We ran r2SCAN+rVV10 on the band of the Si-H stretch of SiH bonded to two Ge (one mode per cell) at the reacting site after the step Cl* + H* → HCl(g) (with both atoms from the first of two neighbouring top atoms that aren't dimerised (SiH-Cl and SiH-H); each site atom also has an outer H) on otherwise H-covered Ge(001)-2×1 whose top layer is Si (2.6 nm² cell) (remark: not checked against measurements; the product may have lower forms) and found that its infrared intensity (per cell, field normal to the surface) is 17 km/mol.

When the recoil ejection of F from the surface of initially clean Mo(110) with 4.8 F atoms added per nm² (kick along the outward normal to the F atom, which has 3 F-Mo bonds to the surface and is outermost, 0.84 nm² cell at 0 K, one trajectory after a recoil of 5.613 eV) is calculated with r2SCAN molecular dynamics (remark: the fragment may still share charge with the slab where its flight was stopped), the gain in potential energy (at 7.32 fs) is 0.84 eV, the gain in potential energy (at 15.6 fs) is 2.14 eV, the gain in potential energy (at 23.72 fs) is 3.06 eV, the gain in potential energy (at 35.4 fs) is 3.84 eV, the gain in potential energy (at 49.33 fs) is 4.24 eV and the gain in potential energy (at 62.14 fs) is 4.40 eV.

When one Kr atom on free-standing monolayer h-BN with a triangular 16-atom hole (ten B and six N) whose 12 rim atoms are replaced by O (the relaxed defect's two sides differ, and one is called the upper) is calculated with rev-vdW-DF2 on r2SCAN+rVV10 geometries (remark: r2SCAN+rVV10 missed its lab check on the few such cases measured), the adsorption energy (in its physisorption well on the upper side, negative if bound) is -0.100 eV.

When the reaction Rh(acac)(cod)* → Rh(cyclo[CH2CH2CHCHCH2CHCHCH])(acac)* + H* on Rh(211) precovered with 11.2 B per nm² (1.78 nm² cell, acac: acetylacetonate, cod: 1,5-cyclooctadiene) is calculated with rev-vdW-DF2 (remark: this method missed its lab check on clean surfaces' barriers; the barrier may be far too high, as the path may not begin at the reactant's lowest pose), the energy of the transition state relative to the gas-phase reactant is -2.13 eV.

When C_Sb substitutional defect at a 30° Shockley partial with Al core in cubic AlSb (F-43m) (Burgers vector 1/6⟨112⟩, line along ⟨110⟩, glide plane (111), core structure: glide set, with its core atoms paired along the line, one defect per 17.5 Å of line) is calculated with r2SCAN meta-GGA, the distance from C to its nearest atom (at the core, charge -1) is 2.02 Å, the Löwdin charge of C (at the core, charge -1) is -1.03 e, the distance of its best site from the core's centre (charge -1) is 6.7 Å and the excess Voronoi volume of its best site in the clean core (charge -1) is -2.4 %.

We ran TASK on r2SCAN geometries on In2O3 (Ia-3) doped with bromine to 9.5×10²⁰ cm⁻³ (2.08% of the oxygen sites) (periodic array of neutral dopants, at the undoped r2SCAN lattice, no spin-orbit coupling) (remark: not checked against measurements) and found that its dopant scattering potential for electrons (rms matrix element times cell volume, between states 0.62 Å⁻¹ apart and 1.21 eV from the band edge) is 29 eV Å³.

We ran r2SCAN meta-GGA on an O atom (neighbours In at 2.06 Å (which has 6 O), In at 2.11 Å (6 O), In at 2.13 Å (6 O); 3.42 Å from the defect) at an O vacancy with one H 2.3 Å away (charge -1; as H on metal; the missing O was bonded to 3 In; the metals nearest to the vacant site are In at 1.3 Å, In at 2.0 Å, In at 2.5 Å, In at 3.7 Å and In at 3.8 Å) in a-InGaO (In:Ga = 3:1) (remark: not checked against measurements; a learned potential made the glass; the structure isn't a minimum in HSE06; it may ionize in a larger cell; metals trap two of the electrons, and in HSE06 such forms are almost never as stable as charge +1; without the cell's charged background, about 0.2 eV higher per unit of positive charge; with the core hole its sign may differ) and found that its initial-state O 1s binding-energy shift (relative to its element's mean in the defect-free film) is -0.63 eV and its initial-state O 1s binding-energy shift (relative to the same atom without the defect) is -0.41 eV.

We ran r2SCAN+rVV10 on the O3 adsorbate on a bare (001)-oriented slab of β-Mo2N-structured tetragonal W2N (coverage 0.68 per nm², intact) (remark: the surface is metastable, as it has a lower form; at best metastable, as a reacted form is lower in r2SCAN+rVV10) and found that its net Bader charge on the adsorbate is -1.34 e and its work function change on adsorption is 0.27 eV.

We ran r2SCAN on HSE06 geometries on zirconium substituting for aluminum neighboring hafnium substituting for aluminum in AlN (charge +1, spin 1/2, about C1 symmetry) and found that its net spin on all the Al atoms is 0.13 electrons, its net spin on all the Hf atoms is 0.26 electrons, its net spin on all the N atoms is 0.30 electrons and its net spin on all the Zr atoms is 0.31 electrons.

When yttrium substituting for hafnium neighboring fluorine substituting for oxygen in tetragonal HfSiO4 (I41/amd) (in its lowest form at each charge) is calculated with HSEsol (remark: the supercell may bias an open shell's anisotropy; not checked against measurements), the slope of the formation energy with tensile biaxial strain in the (001) plane (charge +1, Fermi level at the valence band top) is -197 meV/%, the slope of the formation energy with tensile strain under uniaxial stress along [100] (charge +1, Fermi level at the valence band top, minimum over orientations) is -126 meV/% and the slope of the formation energy with tensile strain under uniaxial stress along [100] (charge +1, Fermi level at the valence band top, maximum over orientations) is -60 meV/%.

We ran harmonic transition-state theory on r2SCAN+rVV10//rev-vdW-DF2 on NH3* → NH2* + H* on Ru(10-15) with 1.2 chd per nm² (1.69 nm² cell, chd: 1,3-cyclohexadiene) (remark: the same calculation in rev-vdW-DF2 missed its lab check on clean surfaces' barriers; any barrier to entering the layer is left out) and found that its log10 of the reaction probability per collision from the gas (300 °C, if the layer doesn't block it) is -0.3.

We ran HSE06 hybrid DFT on cerium substituting for lanthanum in hexagonal La2O3 (remark: less sure for a partly filled d or f shell; r2SCAN misplaces the host's 4f levels; the host's gap may be too narrow; not checked against measurements) and found that its transition level below conduction band (0/-1) is 0.18 eV.

When zinc substituting for aluminum neighboring lanthanum substituting for aluminum in alpha-Al2O3 (charge 0, spin 1/2, about C1 symmetry, nucleus: Al with 6 O at 1.85 to 1.96 Å, 1.9 Å from the atom with the most spin) is calculated with PBEsol on HSE06 geometries, the quadrupole coupling eQVzz/h of ²⁷Al is 2.60 MHz and the net spin on the atom (in its Voronoi cell) is 0.002 electrons.

When an O atom (bonded to 1 In and 2 Ga; 3.95 Å from the defect) at interstitial H (charge -1; as a hydroxyl; nearest metals In at 2.4 Å, Ga at 2.4 Å, Ga at 2.5 Å, Ga at 2.8 Å and Ga at 3.1 Å) in a-InGaO (In:Ga = 1:1) is calculated with r2SCAN meta-GGA (remark: such values missed their lab check; a learned potential made the glass; it may ionize in a larger cell; metals trap two of the electrons, and in HSE06 such forms are almost never as stable as charge +1), the quadrupole coupling C_Q of ¹⁷O is -4.35 MHz and the field-gradient asymmetry η is 0.89.

When a surface Hf atom (bonded to 6 O, and to O of the adsorbate; 1.0 Å below the adsorbate-free surface's top heavy atom) beside the adsorbed product of the step O-Hf(C5H5)(NMe2)2* + H2O → O-Hf(C5H5)(NMe2)(OH)* + HNMe2 (earlier: HfCp(NMe2)3 binds at O-H and loses NMe2 as HNMe2) on HfO2(001) (monoclinic, hydroxylated, bridging OH at 7.6 nm⁻²) (coverage 0.95 per nm²) is calculated with r2SCAN on r2SCAN+rVV10 geometries (remark: the product may have lower forms), the Bader charge of Hf (ground state) is 2.65 e and the Bader charge of Hf (with the core hole, counting its charge) is 2.80 e.

When cleavage through a sheet of Pt on Co sites in the (0001) plane of Co (P63/mmc) (4.78 Pt per nm² or 1 per 4 primitive cells of the plane, neutral cell, cut between atomic planes 1.98 Å apart) is calculated with DFT (PBEsol), the traction (at a rigid opening of 0.25 Å) is 27.9 GPa, the traction (at a rigid opening of 0.45 Å) is 34.1 GPa, the traction (at a rigid opening of 0.52 Å) is 34.4 GPa, the traction (at a rigid opening of 0.65 Å) is 33.4 GPa, the traction (at a rigid opening of 0.9 Å) is 28.4 GPa and the traction (at a rigid opening of 1.4 Å) is 16.4 GPa.

We ran transition-state theory on r2SCAN+rVV10 on the etch step (*O)SiF2(CH3) + HCl(g) → *OH + SiClF2(CH3)(g) (HCl breaking the last Si-O back bond) on α-cristobalite SiO2(101) with 4.9 single silanols per nm² (1.63 nm² cell) (remark: this method missed its lab check on barriers) and found that its log10 of the rate of crossing the barrier in s⁻¹ (from the gas at 1 Torr, per free site, 25 °C) is -14.5, its log10 of the rate of crossing the barrier in s⁻¹ (from the gas at 1 Torr, per free site, 250 °C) is -7.5, its log10 of the rate of crossing the barrier in s⁻¹ (from the gas at 1 Torr, per free site, 600 °C) is -3.7, its log10 of the rate constant of crossing the barrier in s⁻¹ (from the adsorbed state, 25 °C) is -9.9, its log10 of the rate constant of crossing the barrier in s⁻¹ (from the adsorbed state, 250 °C) is -0.7 and its log10 of the rate constant of crossing the barrier in s⁻¹ (from the adsorbed state, 600 °C) is 4.2.

When the reaction SiH4(g) + Cl* → SiH3* + HCl(g) (exchange with a surface group; the two bonds swap partners) at a surface Si atom on Cl-terminated Si(111) (1.15 nm² cell) is calculated with r2SCAN+rVV10, the Si-Si distance at the transition state (a bond that the reaction forms) is 2.59 Å, the H-Cl distance at the transition state (a bond that the reaction forms) is 1.61 Å, the Si-H distance at the transition state (a bond that the reaction breaks) is 1.65 Å, the Si-Cl distance at the transition state (a bond that the reaction breaks) is 3.01 Å and the lower bound on the transition state's imaginary frequency is 707 cm-1.

We ran HSE06-D3(BJ)//r2SCAN+rVV10 with a ωB97M-V cluster correction on the reaction N-Ta(NH2)2(NMe2)2* + NH3 → N-Ta(NH2)3(NMe2)* + HNMe2 (co-reactant's ligand exchange; following N-H* + Ta(NMe2)5 → N-Ta(NMe2)4* + HNMe2 and then N-Ta(NMe2)4* + NH3 → N-Ta(NH2)(NMe2)3* + HNMe2 and then N-Ta(NH2)(NMe2)3* + NH3 → N-Ta(NH2)2(NMe2)2* + HNMe2; the grafted Ta is bonded to one NH of the surface) on β-Si3N4(0001) surface with 6.0 NH2/nm² and 6.0 NH/nm² (1.50 nm² cell) (remark: not checked against measurements) and found that its adsorption energy before reaction (negative if bound) is -0.42 eV, its reaction energy (from the separated reactants to the separated products) is 0.01 eV and its reaction energy (from the separated reactants to the adsorbed products, before desorption) is 0.11 eV.

We ran r2SCAN with semicore states on an In atom (bonded to 6 O at 2.13 to 2.23 Å) in amorphous mixed oxide of indium, gallium and zinc in the atomic proportions 10:1:1 (defect-free, quenched sample 6) (remark: such values missed their lab check, which had only other elements; a learned potential made the glass; the sign means little, as η is near 1) and found that its quadrupole coupling C_Q of ¹¹⁵In is 95 MHz.

When the aqueous cleavage of the Si-O bond of Si(NH2)2(OH)-OSiH3 (a cluster model of silicon oxynitride) by HF with H3PO4 (3 further explicit waters, etchant at 1 mol/L, its parts already together, an alternative to the lowest path found, associative path) is calculated with ωB97M-V/C-PCM//B3LYP-D4 (remark: this method missed its lab check), the Gibbs energy barrier at 25 °C (largest rise from the reactants or any minimum reached first) is 69.4 kJ/mol.

We ran RPBE on r2SCAN geometries on an extra Mg atom in amorphous Ru80P20 (relaxed from the largest voids, mean over sites) (remark: the same calculation in r2SCAN missed its lab check; a learned potential made the glass; other atoms move most in some hops; some hops end in hardly any well; single hops understate the barrier to diffusion) and found that its barrier of the easiest single hop is 1.22 eV.

When an O vacancy holding one H (charge 0; as H on metal; the missing O was bonded to 2 In and 2 Zn; nearest metals Zn at 1.9 Å, In at 2.1 Å, In at 2.3 Å, Zn at 2.4 Å and Ga at 2.7 Å) in amorphous mixed oxide of indium, gallium and zinc in the atomic proportions 2:1:2 is calculated with HSE06 hybrid DFT (remark: not checked against measurements; a learned potential made the glass; it may ionize in a larger cell), the energy relative to the mean of the two neighbouring charge states (positive if this form is never stable) is 2.71 eV.

We ran r2SCAN with a full core hole on an O atom (neighbours Zn at 1.93 Å (which has 3 O), Zn at 1.94 Å (4 O), Zn at 1.95 Å (4 O), Zn at 2.15 Å (4 O)) in a-GaZnO (Ga:Zn = 1:5) (defect-free, quenched sample 5, 1 eV broadening, energy scale calibrated to ZnO's measured peak) (remark: such values missed their lab check; a learned potential made the glass) and found that its onset of the O K-edge absorption (where the cross-section reaches 0.25 Mb) is 531.87 eV, its centroid of the O K-edge absorption (over 528 to 548 eV) is 538.84 eV, its peak energy of the O K-edge absorption (1st of 3 peaks) is 534.2 eV, its peak energy of the O K-edge absorption (2nd of 3 peaks) is 537.3 eV and its peak energy of the O K-edge absorption (3rd of 3 peaks) is 542.9 eV.

When the reaction H2O(g) → O(surface) + H2(g) on InP(110) surface carrying 24.5 adsorbed oxygen atoms per nm², with no adsorbates beforehand (1.47 nm² cell) is calculated with rev-vdW-DF2//r2SCAN+rVV10 (remark: r2SCAN+rVV10 missed its lab check on metals; a rebuilt layer, which a real surface needn't reach), the mean reaction energy (from zero up to this coverage) is -0.47 eV.

When a surface W atom (bonded to O and 10 W, and to O and Ru of the adsorbate; 1.2 Å below the adsorbate-free surface's top heavy atom) beside reacted RuO4 (split into O2Ru (on W) and 2 × O (on W)) on half-monolayer (2×1) phase of O in triply coordinated sites on W(110) (coverage 0.88 per nm²) is calculated with r2SCAN on r2SCAN+rVV10 geometries (remark: other products may be lower), the Bader charge of W (ground state) is 0.74 e and the Bader charge of W (with the core hole, counting its charge) is 0.17 e.

We ran r2SCAN+rVV10 on a Mg adatom on bare TiN(100) (remark: the program warned about an electronic state) and found that its distance to the nearest N atom (at its lowest site) is 2.16 Å, its height above the clean surface's outermost atom (at its lowest site) is 2.16 Å, its Bader charge (at its lowest site) is 0.43 e and its magnitude of its Hirshfeld spin moment (at its lowest site) is 0.00 μB.

When an O atom (neighbours Ga at 1.86 Å (which has 4 O), Ga at 1.87 Å (4 O), In at 2.17 Å (5 O); 2.55 Å from the defect) at an O vacancy (charge +2; the missing O was bonded to 3 In and 1 Ga; nearest metals In at 2.0 Å, In at 2.2 Å, Ga at 2.4 Å, In at 2.8 Å and Zn at 3.6 Å) in amorphous InGaZnO4 of low density (4.75 g/cm³) (1 eV broadening, energy scale calibrated to ZnO's measured peak) is calculated with LAK with a full core hole on r2SCAN geometries (remark: not checked against measurements; a learned potential made the glass; includes a lasting rearrangement of the glass), the peak cross-section of the O K-edge absorption (1st of 3 peaks) is 1.24 Mb, the peak cross-section of the O K-edge absorption (2nd of 3 peaks) is 0.93 Mb and the peak cross-section of the O K-edge absorption (3rd of 3 peaks) is 0.42 Mb.

When Rh on Al's site in In3AlAs4 (P-43m) (an ordered alloy) is calculated with r2SCAN+rVV10 with HSE06 band edges, the lowest stable charge is -1 e.

When gaseous MnCp(CO)2(N2)⁻ (doublet, in loosely held pieces, anion of: dicarbonyl(cyclopentadienyl)(dinitrogen)manganese) is calculated with ωB97X-D3(BJ), the shortest Mn-C distance is 1.759 Å and the shortest Mn-N distance is 3.795 Å.

When the etch step *OH + *OH → *O + H2O(g) (H2O forming from OH and a neighbouring OH; once the site has reacted with 2 HF) on bare GeO2 rutile (110) (1.07 nm² cell) is calculated with HSE06-D3(BJ)//r2SCAN+rVV10 (remark: not checked against measurements; sensitive to the slab's thickness; the initial surface may have a lower form), the activation barrier is 2.18 eV and the reverse barrier (from the adsorbed products) is 0.79 eV.

When a Ga atom (bonded to 4 O at 1.81 to 1.90 Å) (the 3rd highest in coupling of 3 such) in amorphous In-Ga-Zn oxide (In:Ga:Zn = 1:4:1) (defect-free, quenched sample 6) is calculated with r2SCAN with semicore states (remark: such values missed their lab check; a learned potential made the glass; the sign means little, as η is near 1), the quadrupole coupling C_Q of ⁷¹Ga is -18.4 MHz.